formula & symmetry & system & theory & calculated Eg^dir [eV] \\
\hline
LaKS2 & R-3m, rhombohedral & +4.5% biaxial strain in the (0001) plane & GW (G0W0@PBE) & 4.576 \\